DFT results

Compound; Symmetry; Method; Remark; Mixing enthalpy (reference states: Nb and W, both in space group Im-3m) [meV per atom]
Nb3W; Fm-3m, no. 225; DFT-PBE; doubtful: it includes the strain energy of another functional's geometry; -24.51